a-InGaZnO4 obtained at a quenching rate of 270 K ps⁻¹, 24 Zn atoms, sample 6, generated by quenching, no defect introduced | DFT-r2SCAN (remark: not checked against measurements; a learned potential made the glass) | average initial-state Zn 1s binding energy shift of the 19 atoms coordinated by 4 O, relative to the average over all Zn atoms -0.02 eV | average initial-state Zn 1s binding energy shift of the 4 atoms coordinated by 5 O, relative to the average over all Zn atoms -0.08 eV